First-principles data

According to DFT (PBEsol), Pb3BeTe3S [R3m] has a hole mass (harmonic mean over directions) of 0.335 m_e. According to HSE06+D3, C26H18Se2 [P-1] (at 2 GPa) (remark: doubtful) has a hole mass (harmonic mean over directions) of 2.793 m_e. At the rSCAN level, LiCu7O4 (lithium copper oxide) [C2/m] (remark: doubtful) shows a hole mass (harmonic mean over directions) of 0.529 m_e. According to DFT (r2SCAN), GaAlS2Se [Cmc2_1] has a hole mass (harmonic mean over directions) of 0.816 m_e. At the DFT (r2SCAN) level, Ba2GaNbO6 (barium gallium niobium oxide) [P4/mmm] (-0.8% uniaxial strain along [100]) (remark: doubtful) shows a hole mass (harmonic mean over directions) of 1.503 m_e. According to DFT (r2SCAN), CaSr2NAs [Imma] has a hole mass (harmonic mean over directions) of 0.307 m_e. At the DFT (LDA) level, SnPt2S3Se3 [P3m1] (-2.4% biaxial strain in the (0001) plane) shows a hole mass (harmonic mean over directions) of 0.573 m_e. According to r²SCAN+D4, B6NP5 [Pmm2] (+3% biaxial strain in the (001) plane) has a hole mass (harmonic mean over directions) of 0.294 m_e and a median energy of the optical transitions of 6.495 eV. At the DFT (PBEsol) level, Ga4AlNP4 [P1] shows a hole mass (harmonic mean over directions) of 0.289 m_e. According to mBEEF, In2S3 [Cc] (-1.5% uniaxial strain along [010]) has a hole mass (harmonic mean over directions) of 1.241 m_e. According to MS2, PbHg2SiP4 [I-4] (remark: doubtful: the gap is so narrow that the bands may be inverted) has a hole mass (harmonic mean over directions) of 0.058 m_e. At the HLE17 level, Zn3SeTe2 [C222] shows a hole mass (harmonic mean over directions) of 0.417 m_e. At the PBEsol+D3(BJ) level, Na3TeF [Pm-3m] (+1.5% biaxial strain in the (001) plane) shows a hole mass (harmonic mean over directions) of 0.739 m_e, an energy relative to the unstrained cell of 1.758 meV/atom and a mean in-plane stress, positive in tension of 1.191 GPa. At the r²SCAN+D3(BJ) level, As2O5 [P6_3/mmc] (remark: doubtful) shows a hole mass (harmonic mean over directions) of 1.822 m_e. At the DFT (LDA) level, SnBr2 (tin bromide) [Pnma] (-1.5% uniaxial strain along [001]) (remark: doubtful) shows a hole mass (harmonic mean over directions) of 0.573 m_e. At the DFT (r2SCAN) level, KTlAu2I4 (potassium thallium gold iodide) [I222] (-3.6% biaxial strain in the (010) plane, other dimensions held) shows a hole mass (harmonic mean over directions) of 3.555 m_e, an energy relative to the unstrained cell of 9.169 meV/atom and a mean in-plane stress, positive in tension of -1.133 GPa.